DFT results

| Compound | Case | Method | Remark | Number of orders of magnitude by which the uptake rate on bare Ge exceeds that on SiO2 at 250 °C | Number of orders of magnitude by which the uptake rate on bare Ge exceeds that on SiO2 at 400 °C | Number of orders of magnitude by which the uptake rate on bare Ge exceeds that on SiO2 at 550 °C |
|---|---|---|---|---|---|---|
| unpassivated Ge(100) with a p(2×2) asymmetric-dimer structure compared to a-SiO2 with 4.1 OH sites per square nanometer | initial uptake of SnCl4 with no inhibitor, precursor at 10 Pa | transition-state theory on r²SCAN+rVV10 (no better than guessing on published processes) | this method missed its lab check on sticking probabilities; first steps on ideal surfaces, not a film's selectivity; one patch of a glass that a learned potential made; the slab has a lower form; this approach missed its lab check on selectivity; uptake on SiO2 may be too low; uptake on bare Ge may be too high | 4.3 | 4.3 | 4.2 |